DFT results

| Compound | Case | Theory | Remark | Result |
|---|---|---|---|---|
| reaction Ta((CH3)3CN)(N(CH3)2)3(NH2)* → Ta((CH3)3CN)(N(CH3)2)3(NH)* + H* on N-terminated ε-TaN(10-11) | - | r²SCAN+rVV10//rev-vdW-DF2 | this method puts whole depositions too far uphill | reaction energy (each species adsorbed separately) -1.24 eV |
| reaction cyclo[CH2CH2CH2CH2CH2CH]* → cyclo[CH2CH2CH2CH2CHCH]* + H* on Mo/N-terminated β-Mo2N(001) | - | rev-vdW-DF2 | not checked against measurements | reaction energy (each species adsorbed separately) -0.26 eV |
| decomposition of surface-bound CHOH to surface-bound HCO and hydrogen adatom on Ru(10-15) | - | rev-vdW-DF2 | not checked against measurements | reaction energy (each species adsorbed separately) -0.85 eV |
| amorphous Si3N4 with 4.3 NH2 and 4.3 NH per nm² | reaction [C2H3O2]* + Ru(cymene)(chd) → [C2H3O2]Ru(cymene)* + chd (Ru(cymene)(chd) = (1,3-cyclohexadiene)(p-cymene)ruthenium) at a full inhibitor layer of acetic acid (bound by AcOH + NH2* → C2H3O2* + NH3; 4.3 per nm²), less one molecule per cell,, 1.16 nm² cell | rev-vdW-DF2//r²SCAN+rVV10 | not checked against measurements; its edge-sharing tetrahedra may be unusually reactive; one patch of a glass that a learned potential made; the slab has a lower form | reaction energy (from the separated reactants to the separated products) 1.45 eV |
| C6H6(a) + O(a) → cyclo[CCHCHCHCHCH](a) + OH(a) step on the Rh(211) slab | - | RPBE//rev-vdW-DF2 | not checked against measurements | reaction energy (each species adsorbed separately) 0.49 eV |
| reaction Si2H6* → 2 SiH3* on Sc/Si-terminated ScSi(010) (axes c < a < b) | - | r²SCAN+rVV10//rev-vdW-DF2 | not checked against measurements | reaction energy (each species adsorbed separately) -0.23 eV |
| reaction H2* → 2 H* on Si-terminated tetragonal MoSi2(112) precovered with 16.9 F per nm² | A = 1.24 nm² | RPBE//rev-vdW-DF2 | not checked against measurements; the surface itself rearranges; may include a further rebuilding of the surface | reaction energy (each species adsorbed separately) 0.07 eV |
| bare molybdenum(110) | reaction HfCl4 → HfCl3* + Cl* at a full inhibitor layer of acetic acid (bound by AcOH → C2H3O* + O* + ½ H2; 3.9 per nm²), supercell area of 1.54 nm² | r²SCAN+rVV10 | not checked against measurements | reaction energy (from the separated reactants to the adsorbed products) -2.40 eV |
| reaction SiI2CH2CHCH2(a) → SiICH2CHCH2(a) + I(a) on IrSi(011), Si termination, b < a < c axis convention | - | r²SCAN+rVV10//rev-vdW-DF2 | not checked against measurements | reaction energy (each species adsorbed separately) -0.82 eV |
| hydrogenated amorphous silicon carbonitride (SiCN:H) with 21% H (modelled as Si46N32C26H28) | reaction Si-C + HF → Si-F + H-C of one molecule with one Si-C bond, at one 2.03 Å bond picked for a low transition state, with the attacked Si bonded to 2 N and 2 C, and the leaving C to 4 Si at angles of 112°, 121° and 131° to the bond | r²SCAN+rVV10 | this method missed its lab check on reaction energies; the glass is a bond-switching model; this glass's gap and easiest reactions may be those of defects | reaction energy (from the free gas and the empty glass, negative if favourable) -1.70 eV |
| amorphous SiO2 with 4.1 OH/nm² | reaction C2F3O2* + H* → CF3COOH at a full inhibitor layer of CF3COOH (bound by CF3COOH + OH* → C2O2F3* + H2O; 3.4 per nm²), supercell area of 1.45 nm² | rev-vdW-DF2//r²SCAN+rVV10 | r2SCAN+rVV10 missed its lab check on layers' densities and losses; one patch of a glass that a learned potential made; the slab has a lower form | reaction energy (to the separated products) 1.15 eV |
| the reaction COOH* → CO2* + H* on Si-terminated TaSi2(10-12) | - | RPBE//rev-vdW-DF2 | not checked against measurements; the surface itself rearranges | reaction energy (each species adsorbed separately) 0.07 eV |
| amorphous Al2O3 with 7.2 OH/nm² | reaction [C4H9O3P]H* + MoCl5 → [C4H9O3P]MoCl4* + HCl at a full inhibitor layer of butylphosphonic acid (bound by BuPO3H2 + OH* → PC4H10O3* + H2O; 5.4 per nm²), supercell area of 1.11 nm² | rev-vdW-DF2//r²SCAN+rVV10 | not checked against measurements; a chelated product may be lower; one patch of a glass that a learned potential made; the reference layer relaxed to a lower form; the slab has a lower form | reaction energy (from the separated reactants to the separated products) 0.54 eV |
| the reaction Ti(CH3CH(CH3)O)3(NH3)* → Ti(CH3CH(CH3)OH)(CH3CH(CH3)O)2(NH2)* on N/Ti-terminated TiN(100) | - | optB88-vdW//rev-vdW-DF2 | this method puts whole depositions too far uphill | reaction energy (each species adsorbed separately) 0.50 eV |
| amorphous WO3 surface bearing 4.1 OH groups per square nanometer, a model of the native oxide on W metal | reaction [C2H3O2]* + MoO2Cl2 → Cl* + [C2H3O2]MoO2Cl at a full inhibitor layer of acetic acid (bound by AcOH + OH* → C2H3O2* + H2O; 3.4 per nm²), less one molecule per cell,, supercell area of 1.46 nm² | optB88-vdW//r²SCAN+rVV10 | not checked against measurements; one patch of a glass that a learned potential made | reaction energy (from the separated reactants to the adsorbed products) -0.79 eV; reaction energy (from the separated reactants to the separated products) 0.07 eV |
| decomposition of surface-bound CHOH to surface-bound HCO and hydrogen adatom on Cu(111) | - | RPBE//rev-vdW-DF2 | not checked against measurements | reaction energy (each species adsorbed separately) -0.12 eV |
| reaction Ni(iPr-amd)* → Ni* + iPr-amd* on Si-terminated NiSi2(111) | iPr-amd: N,N'-diisopropylacetamidinate | optB88-vdW//rev-vdW-DF2 | this method puts whole depositions too far uphill | reaction energy (each species adsorbed separately) 0.50 eV |
| reaction HCl* + O* → OH* + Cl* on Ni/Si-terminated NiSi(111) precovered with 10.4 O per nm² | A = 1.16 nm² | r²SCAN+rVV10//rev-vdW-DF2 | not checked against measurements; the surface itself rearranges; the layer rearranges into a lower form than its reference; an adsorbed state may be short-lived; the layer has a lower arrangement that the search missed; the search may have missed a lower arrangement of the layer; may include a further rebuilding of the surface | reaction energy (each species adsorbed separately) -0.74 eV |
| elementary step HCHO* + * → HCO* + H* on θ-CuAl2(001) with Al termination | - | optB88-vdW//rev-vdW-DF2 | not checked against measurements | reaction energy (each species adsorbed separately) 0.61 eV |
| clean Ge(001)-2×1, strained by +1.5% in its plane | reaction Si2H6(g) → SiH3* + SiH3* (dissociative adsorption; the two halves go to facing atoms of two dimer rows) at whichever two nearby dimer atoms give the lowest path (bare Ge and bare Ge), 2.64 nm² cell | rev-vdW-DF2//r²SCAN+rVV10 | not checked against measurements; other bonds change too; the product isn't quite the equation's | reaction energy (from the separated reactants to the product) 0.26 eV |
| decomposition of surface-bound CH3N(CH3)CH2CHN(CH3)CH3 to surface-bound CH3N(CH3)CH2CN(CH3)CH3 and hydrogen adatom on Co(0001) | - | RPBE//rev-vdW-DF2 | not checked against measurements | reaction energy (each species adsorbed separately) -0.09 eV |
| bare W(110) | reaction W(CO)6 → W(CO)5* + CO* (dissociative adsorption), 1.13 nm² cell | r²SCAN+rVV10 | not checked against measurements | reaction energy (from the separated reactants to the product) -5.96 eV |
| I loss from SiI3N(C(CH3)(NCH(CH3)2))(CH(CH3)2)* to give SiI2N(C(CH3)(NCH(CH3)2))(CH(CH3)2)* + I* on CoSi(100) (Co/Si-terminated) | - | rev-vdW-DF2 | not checked against measurements; an adsorbate has partly split; a lower, chelated state may have been missed | reaction energy (each species adsorbed separately) -1.07 eV |
| surface step Al(C2H5)3* + TaF5* → Al(C2H5)3F* + TaF4* on the aluminum-terminated (110) face of Al3Ta | - | optB88-vdW//rev-vdW-DF2 | this method puts whole depositions too far uphill | reaction energy (each species adsorbed separately) -0.36 eV |
| otherwise H-covered 4H-SiC(0001) with bilayer steps | reaction SiH2(g) → SiH2* (addition to dangling bonds; the Si atom bridges the two sites) at an atom of a step's edge and a top atom bonded to it (bare C and bare Si), 2.62 nm² cell | HSE06-D3(BJ)//r²SCAN+rVV10 | not checked against measurements; a structure isn't fully relaxed | reaction energy (from the separated reactants to the product) -3.68 eV |
| B/P co-doped amorphous silica (3 B and 2 P per 14 Si, Si28B6P4O75 supercell) | reaction P-O + H2O → P-OH + H-O of one molecule with one P-O bond, single representative site, bond length 1.57 Å, bond angle 127° at the leaving O, nearest neighbors 4 O for the attacked P and 1 P and 1 Si for the leaving O | r²SCAN on r²SCAN+rVV10 geometries | the same calculation in r2SCAN+rVV10 missed its lab check on reaction energies; the glass is a bond-switching model | reaction energy (from the free gas and the empty glass, negative if favourable) -0.22 eV |
| dissociation of adsorbed Al(N(CH3)2)I into adsorbed Al(N(CH3)2) and adsorbed I on the Al-terminated Al3Ti(110) surface | - | rev-vdW-DF2 | this method puts whole depositions too far uphill | reaction energy (each species adsorbed separately) 0.78 eV |
| CH3CHCHC* → CH2CHCHC* + H* on the Si-terminated tetragonal WSi2(112) surface | - | RPBE//rev-vdW-DF2 | not checked against measurements; the surface itself rearranges | reaction energy (each species adsorbed separately) -0.23 eV |
| dissociation of PtO(acac)* into Pt(acac)* and O* on Pt(111) | acac: acetylacetonate | rev-vdW-DF2 | this method puts whole depositions too far uphill | reaction energy (each species adsorbed separately) -0.07 eV |
| the reaction SiH4* + Cl* → SiH3* + HCl* on Si-terminated C54-TiSi2(111) precovered with 7.3 Cl per nm² | 1.36 nm² cell | r²SCAN+rVV10//rev-vdW-DF2 | not checked against measurements; the surface itself rearranges; the layer rearranges into a lower form than its reference; an adsorbed state may be short-lived; the layer has a lower arrangement that the search missed; may include a further rebuilding of the surface | reaction energy (each species adsorbed separately) 0.55 eV |
| Si36N22C28H54 model of a-SiCN:H at 39 at% H | reaction Si-H + HF → Si-F + H2 of one molecule with one Si-H bond, arithmetic mean across 3 typical bonds | r²SCAN on r²SCAN+rVV10 geometries | the same calculation in r2SCAN+rVV10 missed its lab check on reaction energies; the glass is a bond-switching model | reaction energy (from the free gas and the empty glass, with the by-product removed to the gas, negative if favourable) -1.49 eV |
| surface step MoBr4* + SiCl3* → MoBr3* + SiBrCl3* on the silicon-terminated (110) face of Mo3Si | - | r²SCAN+rVV10//rev-vdW-DF2 | this method puts whole depositions too far uphill; an adsorbed state has a lower form, perhaps behind a barrier | reaction energy (each species adsorbed separately) 0.64 eV |